Simulation summary

With r2SCAN meta-GGA, we obtain for neutral Au_In in Ca3AuIn3Ge2 (P31m) (27-atom host supercell) a density of states within about 0.4 eV of the Fermi energy of 0.243 states/eV per atom. Calculations on a (110) film of Sc2CoGa (about 9 Å thick, with Ru for the outermost Ga) with HSE06 hybrid DFT yield a calculated energy band gap of 0.00 eV. Calculations on the Pd7Cu4Ga (10-10) surface (P-3m1) (7.3 Å thin film) with DFT (PBEsol) yield a work function Φ of 5.09 eV. With HSE06 hybrid DFT, we obtain for the Pt2NiAgAl6 (11-20) surface (P3m1) (6.3 Å thin film) a density of states within about 0.2 eV of the Fermi energy of 0.326 states/eV per atom. With MACE-MPA-0 (machine-learned potential), we obtain for KSr2RuO5 (Immm) (remark: not the ground state) a bulk elastic modulus of 85 GPa. With PET-OMat-S (machine-learned potential), we obtain for Y3Sc3P2As3Sb (Cm) a bulk elastic modulus of 76 GPa. With LDA (VWN), we obtain for the MoPt (101) surface (P4/mmm) (11.3 Å thin film) (remark: doubtful: it includes the strain energy of another functional's geometry) a specific surface energy of 2.66 J m⁻². Calculations on Li2CdSiS4 (I-4) with DFT (PBEsol) yield a calculated widest DOS gap near the Fermi level EF of 3.178 eV and a calculated HOMO-LUMO energy gap ΔEHL of 3.178 eV. When Li2CdSiS4 (orthorhombic, Pmn21) is measured, the band gap is 3.76 eV. Calculations on a (100) film of V5GaAl2 (about 9 Å thick ({110} on the underlying tetragonal axes), with Zn for the outermost Al) with DFT (PBEsol) yield a work function Φ of 4.44 eV. With DFT (PBEsol), we obtain for CuGeNO (Pmc2_1) an average volume per atom of 13.2 Å3/atom. Calculations on Zr2Ti4MoN7 (C2/m) with PET-MAD-S 1.6 (machine-learned potential) yield a lowest Γ-point phonon frequency excluding acoustic modes (imaginary reported as negative) of -204.5 1/cm. With HSE06 hybrid DFT, we obtain for the (010) surface of MgHg2SeTe2 (Cm) (4.5 Å film) an ionisation energy of 5.92 eV.